a-Hf0.5Zr0.5O2 on a-SiO2, interstitial H (charge -2; spin moment 1 μB; 4.5 Å into the amorphous Hf0.5Zr0.5O2 from the interface; nearest its centre are H at 0.0 Å, Zr at 1.9 Å and Hf at 2.2 Å) in a stack | PBEsol on HSE06 geometries (remark: atoms' shifts narrowly missed their lab check; one small model of the interface; includes a wider rearrangement of the stack) | initial-state Zr 3d binding energy shift due to the defect, for a single atom 1.9 Å from the defect centre: -0.68 eV | initial-state Hf 4f binding energy shift due to the defect, for a single atom 2.2 Å from the defect centre: -0.26 eV | defect-induced initial-state O 1s binding-energy shift for one atom 2.4 Å from the defect center (lower-valued of 2 site types at that distance): -0.12 eV | initial-state ΔBE(O 1s) due to the defect (single atom, higher ΔBE of 2 site types 2.4 Å from defect center): 0.03 eV | initial-state O 1s binding energy shift due to the defect, for a single atom 2.6 Å from the defect centre: -0.41 eV | initial-state O 1s binding energy shift due to the defect, for a single atom 2.8 Å from the defect centre: -0.28 eV